At the transition-state theory on r2SCAN+rVV10 level, the reaction Ru(dmpd)2 → C14H21Ru* + H* (by C-H scission; Ru(dmpd)2 = bis(2,4-dimethylpentadienyl)ruthenium) at a full inhibitor layer of butanethiol (bound by BuSH → C4H9S* + ½ H2; 6.1 per nm²), less one molecule per cell, on bare Cu(111) (1.48 nm² cell, gas at 10 Pa) (remark: not checked against measurements; a higher saddle may lie on the way; a surface atom is drawn up, over an unknown barrier; an unconfirmed saddle; with estimated vibrations) shows an E_a(from adsorbed state, 250 °C) in the Arrhenius rate law of 3.71 eV, a log10 of the frequency factor for reaction of the adsorbed molecule in s⁻¹ at 250 °C of 14.4, a log10 of the rate constant from the adsorbed state in s⁻¹ at 250 °C of -21.4 and a log10 of the reactive uptake coefficient at 250 °C of -35.4.
According to transition-state theory on HSE06-D3(BJ)//r2SCAN+rVV10, the reaction O-[C10H23Si]* + HfCp(NMe2)3 → O-Hf(C5H5)(NMe2)2* + [C10H23Si]NMe2 (HfCp(NMe2)3 = (cyclopentadienyl)tris(dimethylamido)hafnium) at a full inhibitor layer of (dimethylamino)dimethyl(octyl)silane (bound by SiMe2(nOct)(NMe2) + H* → SiC10H23* + C2H7N; 2.8 per nm²) on a-SiO2 slab with 4.1 surface OH per nm² (supercell area 1.45 nm², p_gas = 10 Pa) (remark: not checked against measurements; a higher saddle may lie on the way; an unconfirmed saddle; one patch of a glass that a learned potential made; the slab has a lower form; with estimated vibrations) has an E_a(from adsorbed state, 250 °C) in the Arrhenius rate law of 3.98 eV, a log10 of the rate constant from the adsorbed state in s⁻¹ at 250 °C of -28.1 and a log10 of the reactive uptake coefficient at 250 °C of -37.9.
According to optB88-vdW//r2SCAN+rVV10, the reaction O-H* + Ru(dmbd)(CO)3 → O-Ru(CO)3(dmbd·H)* (Ru(dmbd)(CO)3 = tricarbonyl(2,3-dimethylbutadiene)ruthenium) on a-Si2N2O (NH2: 1.7 nm⁻², OH: 3.4 nm⁻², NH: 3.4 nm⁻²) (1.18 nm² periodic slab model) (remark: not checked against measurements; its edge-sharing tetrahedra may be unusually reactive; one patch of a glass that a learned potential made; the slab has a lower form) has an adsorbed-product state energy with respect to the isolated reactants (with annealing of the surface) of -0.55 eV.
According to transition-state theory on r2SCAN+rVV10, the reaction RuCpEt(CO)2 → Ru(C5H5)Et(CO)* + CO* (RuCpEt(CO)2 = dicarbonyl(cyclopentadienyl)(ethyl)ruthenium) at a full inhibitor layer of butanethiol (bound by BuSH → C4H9S* + ½ H2; 5.6 per nm²) on clean TiN(100) surface (supercell area 1.78 nm², p_gas = 10 Pa) (remark: not checked against measurements; a structure isn't fully relaxed; from a constrained structure, not a true saddle; its electronic state is in doubt; other bonds change too; the reference layer relaxed to a lower form; with estimated vibrations) has a log10 of the frequency factor for reaction of the adsorbed molecule in s⁻¹ at 250 °C of 12.0 and a log10 of the rate constant from the adsorbed state in s⁻¹ at 250 °C of -39.8.
According to transition-state theory on optB88-vdW//r2SCAN+rVV10, tetrakis(dimethylamido)hafnium adsorbed on a full inhibitor layer of ethanol (bound by EtOH + OH* → C2H5O* + H2O; 5.7 per nm²) on wurtzite CoO(0001) with 5.7 bridging OH per nm² (a model of cobalt's native oxide) (1.40 nm² cell, gas at 10 Pa) (remark: not checked against measurements; this method nearly closes the oxide's gap; with estimated vibrations) has a log10 of the equilibrium fractional coverage by the intact molecule at 250 °C, ignoring reactions of -7.6.
At the transition-state theory on ωB97M-V//r2SCAN+rVV10 level, the reaction N-H* + Hf(NMe2)4 → N-Hf(NMe2)3* + HNMe2 (Hf(NMe2)4 = tetrakis(dimethylamido)hafnium) at a full inhibitor layer of 1,2-ethanedithiol (bound by ethanedithiol + NH2* → C2H5S2* + NH3; 3.4 per nm²), less one molecule per cell, on amorphous Si3N4 with 4.3 NH2 and 4.3 NH per nm² (1.16 nm² cell, gas at 10 Pa) (remark: not checked against measurements; its edge-sharing tetrahedra may be unusually reactive; one patch of a glass that a learned potential made; the reference layer relaxed to a lower form; the slab has a lower form; with estimated vibrations) shows a log10 of the net turnover frequency in s⁻¹ at 150 °C, neglecting competing reactions of -17.3, a log10 of the net turnover frequency in s⁻¹ at 250 °C, neglecting competing reactions of -15.3 and a log10 of the net turnover frequency in s⁻¹ at 350 °C, neglecting competing reactions of -13.9.
According to r2SCAN+rVV10, the reaction SiH3Cl → SiH3* + Cl* (with one of the surface's OH pulled off it and onto the Si in the product's settled form, so that the unit has no bond to the surface) on amorphous Al2O3 with 7.2 OH per nm² (1.11 nm² cell) (remark: this method missed its lab check on barriers; a lower path may exist; includes a surface proton's move; one patch of a glass that a learned potential made; the slab has a lower form) has an activation barrier relative to the adsorbed state of 1.24 eV.
At the transition-state theory on optB88-vdW//r2SCAN+rVV10 (no better than guessing on published processes) level, the initial uptake of diethylzinc with no inhibitor on clean Mo(110) compared with amorphous HfO2 with an OH density of 6.7 nm⁻² (at 10 Pa precursor) (remark: r2SCAN+rVV10 missed its lab check on sticking probabilities; first steps on ideal surfaces, not a film's selectivity; one patch of a glass that a learned potential made; this approach missed its lab check on selectivity; uptake on Mo(110) may be too high) shows an orders of magnitude by which uptake on Mo(110) is faster than on HfO2 at 150 °C of 1.5, an orders of magnitude by which uptake on Mo(110) is faster than on HfO2 at 250 °C of 2.2 and an orders of magnitude by which uptake on Mo(110) is faster than on HfO2 at 350 °C of 2.7.